First-principles data

1. zinc germanium nitride(11-20) slab in R3m, no. 160, 6.4 Å film: LDA+U conduction band minimum below the vacuum level 5.3 eV
2. zinc blende gallium(III) arsenide(1 1 0) slab, 12.2 Å film: revPBE+D3 conduction band minimum below the vacuum level 3.7 eV [experiment: electron affinity = 4.07 eV (single crystal, (110) face, photoelectric threshold minus gap)]